Computed values

We ran r2SCAN molecular dynamics on the recoil ejection of NH from the surface of β-Si3N4(0001) with 6.0 Si-H and 6.0 NH per nm² (1.50 nm² cell, 0 K, one simulation of a 11.21 eV kick along the outward normal to the whole NH unit, which is anchored by 2 N-Si bonds and whose N sits 1.22 Å below the top atom) and found that its Δz(NH, t = 80.44 fs) is 3.50 Å and its Δz(NH, t = 106.24 fs) is 4.00 Å.